{"formula": "orthorhombic barium difluoride", "xc": "r2SCAN+rVV10", "E_form [eV atom⁻¹]": -4.22, "observed": "BaF2 (Fm-3m): formation enthalpy = -1207.1 kJ/mol, or -4.1703 eV/atom (298 K)"}
{"formula": "Y16Hf4N21", "sg": "No. 81", "case": "nonmagnetic calculation", "xc": "r2SCAN", "E_form [eV atom⁻¹]": -1.86}
{"formula": "lithium hexafluoroantimonate(V)", "sg": "No. 225", "xc": "r2SCAN+rVV10", "E_form [eV atom⁻¹]": -2.75}
{"formula": "Ga27Sb26N", "sg": "No. 1", "xc": "HSE06", "E_form [eV atom⁻¹]": -0.22}
{"formula": "MoO(PO4)", "sg": "No. 85", "xc": "r2SCAN+U", "E_form [eV atom⁻¹]": -2.25}
{"formula": "Sn5Se2I6", "sg": "No. 12", "xc": "r2SCAN+rVV10", "E_form [eV atom⁻¹]": -0.50}
{"formula": "KAgSn", "sg": "I4/mmm", "xc": "r2SCAN+rVV10", "E_form [eV atom⁻¹]": -0.20}
{"formula": "inverse Heusler Fe2CoGa", "xc": "r2SCAN", "E_form [eV atom⁻¹]": -0.12}
{"formula": "Ag2BeSiTe4", "sg": "No. 82", "xc": "r2SCAN", "E_form [eV atom⁻¹]": -0.20}
{"formula": "Y5Pt2Bi", "sg": "No. 140", "xc": "r2SCAN", "E_form [eV atom⁻¹]": -1.02}
{"formula": "LaB2C", "sg": "No. 166", "xc": "r2SCAN", "E_form [eV atom⁻¹]": -0.52}
{"formula": "RbWOBr4", "sg": "No. 12", "xc": "r2SCAN", "E_form [eV atom⁻¹]": -1.36}
{"formula": "La2ScGe2", "sg": "No. 127", "case": "nonmagnetic calculation", "xc": "r2SCAN", "E_form [eV atom⁻¹]": -0.87}
{"formula": "Ba3Ir2O7", "sg": "No. 139", "xc": "r2SCAN", "E_form [eV atom⁻¹]": -1.96}
{"formula": "Sc8Pd2Pt", "sg": "No. 12", "xc": "r2SCAN", "E_form [eV atom⁻¹]": -0.62}
{"formula": "α-gadolinium molybdate", "xc": "r2SCAN+U+rVV10", "E_form [eV atom⁻¹]": -2.59}
{"formula": "L12 Pd3Sn", "sg": "No. 221", "xc": "PBEsol", "E_form [eV atom⁻¹]": -0.54}
{"formula": "NaAgSb2", "sg": "No. 11", "xc": "r2SCAN+rVV10", "E_form [eV atom⁻¹]": -0.16}
{"formula": "ordered Mg0.5Hg0.5Se", "sg": "No. 31", "xc": "HSE06", "E_form [eV atom⁻¹]": -0.86}
{"formula": "Dy3Cd5", "sg": "No. 65", "xc": "r2SCAN", "E_form [eV atom⁻¹]": -0.34}
{"formula": "Ca16PtSi7O32", "sg": "No. 1", "xc": "r2SCAN", "E_form [eV atom⁻¹]": -3.13}
{"formula": "BiAl(BO3)2", "sg": "R-3", "xc": "r2SCAN", "E_form [eV atom⁻¹]": -2.48}
{"formula": "K5AuCl4", "sg": "No. 12", "xc": "r2SCAN+rVV10", "E_form [eV atom⁻¹]": -1.85}
{"formula": "half-Heusler lithium zinc arsenide", "sg": "No. 216", "xc": "r2SCAN", "E_form [eV atom⁻¹]": -0.63}